Simulation summary

According to HSE06, IrCu₃Ag₂ intermetallic in P3̄m1 has an electronic density of states near the Fermi level (within about 0.2 eV) of 0.401 states/eV per atom, a Hill shear modulus of 52.13 GPa, a Hill-averaged Young's modulus of 139.2 GPa, an elastic modulus C11 of 255.8 GPa, an elastic modulus C12 of 116.2 GPa and an elastic modulus C13 of 81.04 GPa.
At the PBEsol level, HfTa2 in P-6m2 (on the lattice of HfZr2) shows an electronic density of states near the Fermi level (within about 0.2 eV) of 1.237 states/eV per atom, an average band velocity magnitude at E_F of 3.376 10⁵ m/s, a direction-averaged ω_p of 4.507 eV, an unscreened plasma energy in the basal plane of 5.023 eV, an intraband plasma frequency ω_p (E ∥ c) of 3.236 eV and an orientationally averaged ρλ figure of merit of 9.413 10⁻¹⁶ Ω m².
At the PBEsol+D3 level, SrCd₂Ga₂ intermetallic in I4/mmm shows an electronic density of states near the Fermi level (within about 0.2 eV) of 0.363 states/eV per atom.
According to HSE06, the aluminum tantalum carbide Al₂TaC₃ in P3̄m1 (biaxial ε_∥ = -1%, (101̄0) plane) has an electronic density of states near the Fermi level (within about 0.2 eV) of 0.206 states/eV per atom, a strain energy E_s of 2.752 meV atom⁻¹ and an average in-plane stress (tensile positive) of -4.654 GPa.
At the r2SCAN level, AgSbSn₂ in P4/mmm shows an electronic density of states near the Fermi level (within about 0.2 eV) of 0.526 states/eV per atom and an average band velocity magnitude at E_F of 9.336 10⁵ m/s.
According to rev-vdW-DF2, 1T-TaSe₂ in P3̄m1 has an electronic density of states near the Fermi level (within about 0.2 eV) of 0.527 states/eV per atom and an average band velocity magnitude at E_F of 5.151 10⁵ m/s.
According to LDA, Zn₃Al intermetallic in Pm3̄m has an electronic density of states near the Fermi level (within about 0.2 eV) of 0.290 states/eV per atom and an average band velocity magnitude at E_F of 13.62 10⁵ m/s.
According to LDA, RbCd₅ intermetallic in P6/mmm has an electronic density of states near the Fermi level (within about 0.2 eV) of 0.426 states/eV per atom.
At the MS2 level, V₂Ni intermetallic in P3̄m1 shows an electronic density of states near the Fermi level (within about 0.2 eV) of 1.382 states/eV per atom.
At the PBEsol level, SnGe₅C₂ in R3m (biaxial ε_∥ = +0.75%, (0001) plane) shows an electronic density of states near the Fermi level (within about 0.2 eV) of 0.103 states/eV per atom, a strain energy E_s of 1.104 meV atom⁻¹ and an average in-plane stress (tensile positive) of 1.255 GPa.
At the LDA level, Ag₂AuCu intermetallic in P4/mmm shows an electronic density of states near the Fermi level (within about 0.2 eV) of 0.257 states/eV per atom and an average band velocity magnitude at E_F of 10.29 10⁵ m/s.
According to HSE06, Ti₂MoAu intermetallic in Ama2 (remark: doubtful: the average over energy may be far from the value at the Fermi level itself, and can even change the other way) has an electronic density of states near the Fermi level (within about 0.2 eV) of 0.463 states/eV per atom.
According to HSE06, WMoNiAl in F-43m (remark: doubtful: a missing or small moment may come from starting with too little spin, or none) has an electronic density of states near the Fermi level (within about 0.2 eV) of 0.629 states/eV per atom and an average band velocity magnitude at E_F of 3.902 10⁵ m/s.
According to optB88-vdW, the hafnium tungsten titanium silicide HfW₂TiSi₄ in Pm has an electronic density of states near the Fermi level (within about 0.2 eV) of 0.347 states/eV per atom.
At the r²SCAN+SOC level, the barium tin zinc antimonide BaSnZnSb₂ in Cmc2₁ (3 GPa) shows an electronic density of states near the Fermi level (within about 0.2 eV) of 0.116 states/eV per atom.
According to MS0, the barium arsenide BaAs₂ in P2₁/m has an electronic density of states near the Fermi level (within about 0.2 eV) of 0.113 states/eV per atom.